{"formula": "DySb3Se6", "sg": "#11", "xc": "Meep, on r2SCAN with the gap of HSE06", "wire-grid polarisation extinction ratio for 365 nm light [dB]": 44.8, "WGP transmission T (λ = 365 nm) [%]": 61}
{"formula": "CaLuCuZn3As4", "sg": "P3m1", "case": "temperature: 900, bands: hse06, carriers: electrons, doping: 19", "xc": "strained cells' levels (r2SCAN, without spin-orbit coupling)", "deformation potential constant E_1 for electrons [eV]": 3.7}